First-principles data

isolated neutral Sr–Nb atom pair, lowest electronic state found, unrestricted calculation / scalar-relativistic r²SCAN / N↑ − N↓ at 0.3 Å separation: 1 / N↑ − N↓ at 0.35 Å separation: 1 / N↑ − N↓ at 0.4 Å separation: 1 / N↑ − N↓ at 0.45 Å separation: 1 / N↑ − N↓ at 0.5 Å separation: 1 / N↑ − N↓ at 0.6 Å separation: 1
isolated neutral Mn–In atom pair, lowest electronic state found, unrestricted calculation / scalar-relativistic ωB97M-V (remark: unlike r2SCAN's) / N↑ − N↓ at 1.4 Å separation: 2
isolated neutral B–Sc atom pair, lowest electronic state found, unrestricted calculation / scalar-relativistic PBE0 (remark: unlike r2SCAN's) / N↑ − N↓ at 0.2 Å separation: 0.00
isolated neutral Ne–Lu atom pair, lowest electronic state found, unrestricted calculation / scalar-relativistic r²SCAN (remark: spin-contaminated, so the true ground state's may differ) / N↑ − N↓ at 0.7 Å separation: 1 / N↑ − N↓ at 0.8 Å separation: 1
an isolated pair of neutral Sc and Hg atoms, lowest electronic state found, spin-unrestricted / scalar-relativistic PBE0 (remark: unlike r2SCAN's) / N↑ − N↓ at 2.6 Å separation: 1
isolated neutral V–Os atom pair, lowest electronic state found, unrestricted calculation / scalar-relativistic r²SCAN / N↑ − N↓ at 0.3 Å separation: 5 / N↑ − N↓ at 0.35 Å separation: 5 / N↑ − N↓ at 0.4 Å separation: 1 / N↑ − N↓ at 0.45 Å separation: 3 / N↑ − N↓ at 0.5 Å separation: 3 / N↑ − N↓ at 0.6 Å separation: 3
isolated neutral Ne–Ta atom pair, lowest electronic state found, unrestricted calculation / scalar-relativistic r²SCAN / N↑ − N↓ at 2 Å separation: 3 / N↑ − N↓ at 2.2 Å separation: 3 / N↑ − N↓ at 2.4 Å separation: 3 / N↑ − N↓ at 2.6 Å separation: 3 / N↑ − N↓ at 2.8 Å separation: 3 / N↑ − N↓ at 3 Å separation: 3
isolated neutral N–Cs atom pair, lowest electronic state found, unrestricted calculation / scalar-relativistic r²SCAN / N↑ − N↓ at 1.2 Å separation: 0.00 / N↑ − N↓ at 1.3 Å separation: 0.00 / N↑ − N↓ at 1.4 Å separation: 0.00 / N↑ − N↓ at 1.5 Å separation: 0.00 / N↑ − N↓ at 1.6 Å separation: 0.00 / N↑ − N↓ at 1.8 Å separation: 0.00
isolated neutral Tc–Tl atom pair, lowest electronic state found, unrestricted calculation / scalar-relativistic r²SCAN / N↑ − N↓ at 0.9 Å separation: 0.00 / N↑ − N↓ at 1 Å separation: 0.00 / N↑ − N↓ at 1.1 Å separation: 2 / N↑ − N↓ at 1.2 Å separation: 0.00 / N↑ − N↓ at 1.3 Å separation: 0.00 / N↑ − N↓ at 1.4 Å separation: 0.00
an isolated pair of neutral V and Bi atoms, lowest electronic state found, spin-unrestricted / scalar-relativistic r²SCAN / N↑ − N↓ at 0.8 Å separation: 0.00 / N↑ − N↓ at 0.9 Å separation: 0.00 / N↑ − N↓ at 1 Å separation: 0.00 / N↑ − N↓ at 1.1 Å separation: 0.00 / N↑ − N↓ at 1.2 Å separation: 4 / N↑ − N↓ at 1.3 Å separation: 4
isolated neutral Rh–Ta atom pair, lowest electronic state found, unrestricted calculation / scalar-relativistic MP2 (remark: unlike r2SCAN's) / N↑ − N↓ at 1.2 Å separation: 2 / N↑ − N↓ at 1.6 Å separation: 0.00 / N↑ − N↓ at 1.8 Å separation: 0.00 / N↑ − N↓ at 2 Å separation: 0.00
isolated neutral Na–In atom pair, lowest electronic state found, unrestricted calculation / scalar-relativistic ωB97M-V (remark: unlike r2SCAN's) / N↑ − N↓ at 0.4 Å separation: 0.00 / N↑ − N↓ at 2.6 Å separation: 0.00
isolated neutral Cr–Pb atom pair, lowest electronic state found, unrestricted calculation / scalar-relativistic CCSD(T) (remark: unlike r2SCAN's) / N↑ − N↓ at 1.2 Å separation: 0.00 / N↑ − N↓ at 1.4 Å separation: 2 / N↑ − N↓ at 1.5 Å separation: 2
isolated neutral Be–As atom pair, lowest electronic state found, unrestricted calculation / scalar-relativistic r²SCAN / N↑ − N↓ at 0.35 Å separation: 1 / N↑ − N↓ at 0.4 Å separation: 1 / N↑ − N↓ at 0.45 Å separation: 1 / N↑ − N↓ at 0.5 Å separation: 1 / N↑ − N↓ at 0.6 Å separation: 1 / N↑ − N↓ at 0.7 Å separation: 1
isolated neutral Co–Os atom pair, lowest electronic state found, unrestricted calculation / scalar-relativistic CCSD(T) (remark: unlike r2SCAN's) / N↑ − N↓ at 1 Å separation: 1 / N↑ − N↓ at 1.5 Å separation: 1
isolated neutral C–Mo atom pair, lowest electronic state found, unrestricted calculation / scalar-relativistic Hartree-Fock (remark: unlike r2SCAN's) / N↑ − N↓ at 0.6 Å separation: 2 / N↑ − N↓ at 0.8 Å separation: 4 / N↑ − N↓ at 0.9 Å separation: 4